First-principles data

When Nb5CoRu5Pt (space group Imm2) is calculated with HSE06 hybrid DFT (remark: doubtful: it includes the strain energy of another functional's geometry), the energy of mixing ΔE_mix (reference states: Nb5Ru6Pt and Nb5Co6Pt, both in space group Immm) is -5.766 meV/atom.